formula & functional & remark & W$_{sep}$ referenced to bulk-cut surfaces after relaxation [J/m²] & bulk cleavage energy on the grain boundary planes [J/m²] \\
\hline
(33-61) twin boundary in WC-type MoP & DFT-r2SCAN & not checked against measurements & 3.09 & 5.07 \\
Σ25(710)[001] symmetric tilt GB in bcc Ta & DFT-r2SCAN & not checked against measurements & 4.37 & 5.55 \\